We ran DFT-r2SCAN on TiSeTe (P-6m2) (on the lattice of MoSeTe) and found that its theoretical E_gap is 0.00 eV.